Simulation summary

Formula & Method & Remark & Diffusion barrier of the Ti_RhV_Rh pair [eV] \\
\hline
titanium diffusion in bulk face-centered cubic rhodium & DFT (PBEsol) & the same calculation in r2SCAN missed its lab check & 2.11 \\